DFT results

Experiment gives Cu (Fm-3m) a longitudinal speed of sound of 4.76 km/s (293 K, ultrasonic), a transverse speed of sound of 2260 m/s (mean value) and a Debye temperature of 315 K (fcc). When fcc copper is calculated with DFT (LDA) (remark: doubtful), the aggregate compressional wave velocity VP is 5.422 km/s, the transverse wave speed cT in a polycrystalline solid is 2.599 km/s and the elastic Debye temperature θD is 392.9 K.
We ran DFT (r2SCAN) on Mg5Zn2O7 in C2/m (+4.5% uniaxial strain along [010]) and found that its volume is 10 Å³ per atom.
When beta-lithium gallium oxide is calculated with MS2 (remark: doubtful: it includes the strain energy of another functional's geometry), the ΔHf is -2.0 eV atom⁻¹.
When NaTl-type LiCd is calculated with DFT (r2SCAN), the near-Fermi-level density of states (DOS, window half-width ≈ 0.2 eV) is 0.316 states/eV per atom and the average band velocity magnitude at EF is 10.80 10⁵ m/s.
We ran PET-OMat-S (machine-learned potential) on MnFe2Pt4Ni5 in P4mm (+3% uniaxial strain along [001], other dimensions held) and found that its strain energy per atom is 6.783 meV/atom and its uniaxial tensile stress (negative in compression) is 5.264 GPa.
We ran DFT-PBEsol on Ba2SnTiO6 in P4/mmm (+3% biaxial strain in the (110) plane) and found that its strain perpendicular to the (110) plane is -1.811 %.
We ran DFT-PBE on WMoO6 in P4cc (-1.5% biaxial strain in the (100) plane, other dimensions held) and found that its strain energy per atom is 2.750 meV/atom and its mean in-plane stress σ∥ (positive = tensile) is -2.287 GPa.
When MgSc2SnO6 in Imm2 is calculated with rigid-ion Morse (force field), the lowest Γ-point phonon frequency excluding acoustic modes (imaginary reported as negative) is -94.52 1/cm.
We ran DFT (LDA) on ruthenium monosilicide (RuSi) in Fm-3m and found that its average band velocity magnitude at EF is 3.650 10⁵ m/s and its energy relative to the P213 phase is 702.6 meV/atom.
When simple cubic arsenic is calculated with optB88-vdW, the N(EF) is 0.466 states/eV per atom and the C44 is 25.56 GPa.
When In2GaTlTe6 in P-6m2 is calculated with MACE-MPA-0 (machine-learned potential), the lowest Γ-point phonon frequency excluding acoustic modes (imaginary reported as negative) is -85.52 1/cm.
We ran PET-OMat-S (machine-learned potential) on HfZr2MoO8 in P-4m2 and found that its volume is 11 Å³ per atom.
When In4PAs2Sb in R3m is calculated with DFT (LDA), the volume is 28 Å³ per atom.
When K4NiPdAs4 in C2/m is calculated with DFT-PBEsol, the ΔHf is -0.4 eV atom⁻¹.
We ran DFT (r2SCAN) on Fe2Co3Cu3 in P4mm (remark: doubtful: it includes the strain energy of another functional's geometry) and found that its ΔHf is 0.1 eV atom⁻¹.
We ran DFT (LDA) on HfWO5 in I4mm (remark: doubtful: it includes the strain energy of another functional's geometry) and found that its ΔHf is -2.9 eV atom⁻¹.